First-principles data

HSEsol gives intermetallic MnFe3Co in Cm a net spin moment of 2.70 Bohr magnetons per atom.

r2SCAN+D3(BJ) gives a (100) slab of MgCd2O3 (magnesium cadmium oxide) in Cmc21 (10.5 Å thick) an E_vac − E_CBM of 4.47 eV.

PBEsol gives a (100) thin film of TiGeO4 (about 9 Å thick, orientation given in the ordered crystal's axes, with tin in place of the outermost titanium) a VBM depth below vacuum of 6.52 eV.

r²SCAN gives a neutral Vac_{Al} center (site 4 of 4) in intermetallic NbMoPt2Al4 in Pmm2 (32 atoms per supercell) an average outward displacement of the defect's nearest neighbors of -0.042 Å and a largest displacement magnitude among host-lattice atoms of 0.193 Å.